DFT results

| compound | symmetry | system | method | remark | result |
|---|---|---|---|---|---|
| tetragonal Cu2 Rh1 Ta1 | P4/mmm, no. 123 | - | r²SCAN | - | density of states within about 0.2 eV of the Fermi level 0.932 states/eV per atom; mean Fermi velocity 3.190 10⁵ m/s |
| Fe1 Se1 | - | 2D slab | DFT-LDA | doubtful | density of states within about 0.2 eV of the Fermi level 0.653 states/eV per atom |
| GeSb | Fm-3m | - | GGA-PBEsol | doubtful | density of states within about 0.2 eV of the Fermi level 0.506 states/eV per atom |
| orthorhombic C3 Ge2 Sn5 | Imm2, no. 44 | - | DFT-LDA | doubtful | density of states within about 0.2 eV of the Fermi level 0.062 states/eV per atom |
| Mo1 Te2 | - | 2D slab, +0.75% uniaxial strain in its plane, at right angles to a shortest lattice vector | GGA-PBE | - | density of states within about 0.2 eV of the Fermi level 0.243 states/eV per atom; energy relative to the unstrained cell 0.423 meV/atom; uniaxial stress, positive in tension 0.372 N/m |
| orthorhombic Al1 Bi2 In1 | Amm2, no. 38 | - | r²SCAN | - | density of states within about 0.2 eV of the Fermi level 0.361 states/eV per atom; mean Fermi velocity 9.067 10⁵ m/s; shear modulus (Hill average) 22.87 GPa; Young's modulus (Hill average) 58.01 GPa; Poisson's ratio (Hill average) 0.268; longitudinal speed of sound in a polycrystal 2.969 km/s |
| Na4MnTe2Cl2 | I4/mmm | - | GGA-PBE | not the ground state; doubtful | density of states within about 0.2 eV of the Fermi level 0.144 states/eV per atom; spin polarisation near the Fermi level -47.25 % |
| orthorhombic Hf1 Se4 V1 | Cmmm, no. 65 | +3% uniaxial strain along [100], other dimensions held | GGA-PBEsol | - | density of states within about 0.2 eV of the Fermi level 0.660 states/eV per atom; spin polarisation near the Fermi level 84.67 %; largest spin moment on one atom 1.225 μB; energy relative to the unstrained cell 10.21 meV/atom; uniaxial stress, positive in tension 4.560 GPa |